Simulation summary

Within DFT (PBEsol), Ta$_4$SnC$_2$Te [P-6m2, hexagonal] is found to have a V/N of 15.6 Å^3/atom.
Ba$_2$TlNbO$_6$ [Fm-3m, cubic] was studied in DFT (r2SCAN), where its V/N equals 15.0 Å^3/atom.
Ba$_2$SnTiO$_6$ [P4/mmm, tetragonal] (relaxed from a Pmm2 structure) was studied in MACE-MPA-0 (machine-learned potential), where its V/N equals 13.8 Å^3/atom.
Within MACE-MPA-0 (machine-learned potential), Hg$_3$Al$_2$Se$_6$ [R3, rhombohedral] is found to have a V/N of 29.0 Å^3/atom.